Compound; Space group; Case; Functional; Remark; Result
In₇Sn₅; Pmm2, No. 25; Al_{Sn} center (next to 6 In and 6 Sn), x_Al = 20%; r2SCAN; -; "lattice constant a 3.377 Å; lattice constant b 10.78 Å; lattice constant c 8.524 Å; mean distance from the doped site to its 12 nearest neighbours 3.225 Å; change in volume per atom -3.531 %"
TiRh₂Fe; C2/m, No. 12; -; PBEsol; -; "longitudinal speed of sound in a polycrystal 5.836 km/s; transverse speed of sound in a polycrystal 3.151 km/s; elastic Debye temperature 443.0 K"
IrAl3; Cmcm; (001) surface, 12.7 Å film; PBEsol; -; work function 4.28 eV
ilmenite lithium niobate; -; Ir_{Nb} center, 1/8 substitution; r2SCAN; doubtful; substitution energy 8.46 eV